compound, symmetry, system, method, result
monoclinic SrCrO4, -, -, the Bethe-Salpeter equation (on r2SCAN's bands), lowest singlet exciton binding energy from the Bethe–Salpeter equation 2.542 eV; energy of the first bright exciton relative to the lowest singlet exciton 489 meV; energy of the first non-dark singlet exciton relative to the lowest singlet 489 meV; total oscillator strength of the lowest bright exciton 0.14 per nm³; lowest bright exciton oscillator strength for optimally polarised light 0.4 per nm³; E(S1) − E(T1) 419.1 meV
orthorhombic CaNb2O6, Pbcn, -, the Bethe-Salpeter equation (on r2SCAN's bands), lowest singlet exciton binding energy from the Bethe–Salpeter equation 1.199 eV; energy of the first non-dark singlet exciton relative to the lowest singlet 0.000 meV; E(S1) − E(T1) 175.8 meV
monoclinic ZrMo2O8, C2/m, gap: HSE06, the Bethe-Salpeter equation (on r2SCAN's bands), lowest singlet exciton binding energy from the Bethe–Salpeter equation 1.363 eV; energy of the first bright exciton relative to the lowest singlet exciton 179 meV; energy of the first non-dark singlet exciton relative to the lowest singlet 170 meV; total oscillator strength of the lowest bright exciton 0.17 per nm³; lowest bright exciton oscillator strength for optimally polarised light 0.5 per nm³; E(S1) − E(T1) 422.1 meV
tetragonal Ba3SrTi4O12, I4mm, -, the Bethe-Salpeter equation (on r2SCAN's bands), lowest singlet exciton binding energy from the Bethe–Salpeter equation 0.478 eV; E(S1) − E(T1) 16.4 meV
layered perovskite Ca3Ti2O7, -, gap: HSE06, the Bethe-Salpeter equation (on r2SCAN's bands), lowest singlet exciton binding energy from the Bethe–Salpeter equation 0.527 eV; energy of the first bright exciton relative to the lowest singlet exciton 104 meV; energy of the first non-dark singlet exciton relative to the lowest singlet 47 meV; total oscillator strength of the lowest bright exciton 0.21 per nm³; lowest bright exciton oscillator strength for optimally polarised light 0.6 per nm³; E(S1) − E(T1) 17.0 meV
tetragonal Pb2HfTiO6, I4mm, -, the Bethe-Salpeter equation (on r2SCAN's bands), lowest singlet exciton binding energy from the Bethe–Salpeter equation 0.308 eV; energy of the first bright exciton relative to the lowest singlet exciton 186 meV; E(S1) − E(T1) 15.5 meV
rhombohedral Bi6MoO12, R-3, -, the Bethe-Salpeter equation (on r2SCAN's bands), lowest singlet exciton binding energy from the Bethe–Salpeter equation 0.384 eV; energy of the first bright exciton relative to the lowest singlet exciton 130 meV; energy of the first non-dark singlet exciton relative to the lowest singlet 0.000 meV; total oscillator strength of the lowest bright exciton 0.18 per nm³; lowest bright exciton oscillator strength for optimally polarised light 0.3 per nm³; E(S1) − E(T1) 70.9 meV
LiI, P63mc, gap: G0W0, the Bethe-Salpeter equation (on r2SCAN's bands), lowest singlet exciton binding energy from the Bethe–Salpeter equation 0.653 eV; energy of the first bright exciton relative to the lowest singlet exciton 0.000 meV; energy of the first non-dark singlet exciton relative to the lowest singlet 0.000 meV; total oscillator strength of the lowest bright exciton 5.55 per nm³; lowest bright exciton oscillator strength for optimally polarised light 16.7 per nm³; E(S1) − E(T1) 195.2 meV
monoclinic LaYO2(O2), Cm, gap: HSE06, the Bethe-Salpeter equation (on r2SCAN's bands), lowest singlet exciton binding energy from the Bethe–Salpeter equation 1.904 eV; energy of the first bright exciton relative to the lowest singlet exciton 0.000 meV; energy of the first non-dark singlet exciton relative to the lowest singlet 0.000 meV; total oscillator strength of the lowest bright exciton 0.16 per nm³; lowest bright exciton oscillator strength for optimally polarised light 0.5 per nm³; E(S1) − E(T1) 1015.0 meV
trigonal AlSnO3, P-31m, gap: HSE06, the Bethe-Salpeter equation (on r2SCAN's bands), lowest singlet exciton binding energy from the Bethe–Salpeter equation 0.335 eV; energy of the first bright exciton relative to the lowest singlet exciton 0.000 meV; energy of the first non-dark singlet exciton relative to the lowest singlet 0.000 meV; total oscillator strength of the lowest bright exciton 1.09 per nm³; lowest bright exciton oscillator strength for optimally polarised light 3.3 per nm³
orthorhombic Li2SnTeO6, Pnn2, -, the Bethe-Salpeter equation (on r2SCAN's bands), lowest singlet exciton binding energy from the Bethe–Salpeter equation 0.590 eV; energy of the first non-dark singlet exciton relative to the lowest singlet 225 meV; E(S1) − E(T1) 207.4 meV
Ag2MgGaF7 weberite, -, gap: HSE06, the Bethe-Salpeter equation (on r2SCAN's bands), lowest singlet exciton binding energy from the Bethe–Salpeter equation 1.734 eV; energy of the first non-dark singlet exciton relative to the lowest singlet 1247 meV; E(S1) − E(T1) 385.6 meV